Rb2HgSnTe4 (space group I-42m), Ca substituting for Rb, 1 in 8 / PBEsol / unit-cell parameter a: 8.584 angstrom / c-axis lattice parameter: 7.339 angstrom / average bond length at the dopant site (10 nearest neighbors): 3.535 angstrom / volumetric strain based on volume per atom: -4.246 %